- ScIrGa₂ (Cmcm), at a pressure of 1.5 GPa: PET-OMat-S (machine-learned potential) (remark: without LO-TO splitting) ω_max(Γ) 228 cm-1
- HgNO2 (P21/c), at 1.5 GPa: PET-MAD-S 1.6+D3(BJ) (machine-learned potential) lowest zone-center optical phonon frequency (negative if imaginary) 33.29 cm-1
- ReIr5 (Cmmm), +3% biaxial strain in the (001) plane, other dimensions held: PBEsol lowest zone-center optical phonon frequency (negative if imaginary) 70.03 cm-1
- Zn₂Cd₂SeTe₃ (C2): PBEsol (remark: without LO-TO splitting) ω_max(Γ) 201 cm-1
- SrCu₂Al₃ (P6/mmm): HSE06 bulk elastic modulus 76 GPa
- Sn₂GeSi (C2), uniaxial [100] strain of -1.2%: PBEsol cell volume per atom 27 Å³/atom
- RbLaSnBr₆ (P312), +1% (112̄0) biaxial strain: HSE06 calculated energy band gap 4.3 eV
- PbAg₂SiS₃Se (P1): PET-OMAD-S (machine-learned potential) enthalpy of formation -0.4 eV per atom
- Ru₄SnN₂O (P6̄m2): PBEsol+DMFT calculated energy band gap 0.0 eV
- Y₃CuS₆ (P1̄): r2SCAN cell volume per atom 22 Å³/atom
- TaNb₃Mo₂C₃ (P3m1): r2SCAN theoretical density 9.407 g cm⁻³, mean nearest-neighbor separation 2.159 Å, unit cell dimension a 3.110 Å, lattice parameter c 14.49 Å, ⟨d⟩ from the Mo site to its 3 NNs 2.127 Å
- TiRuRhAl (F-43m): r2SCAN bulk elastic modulus 228 GPa